Calculated properties

crystal  space group  case  method  maximum PM-phase persistent d-shell moment [Bohr magnetons]  largest instantaneous d-shell magnetic moment [Bohr magnetons]
MnPt9Sn2  P4/mmm, #123  neutral missing Pt atom (site 1 of 4), 24-atom cell  PBEsol+DMFT  4.115  4.197
Fe3Pt5Co2  P2/m, #10  -  PBEsol+DMFT  2.739  2.922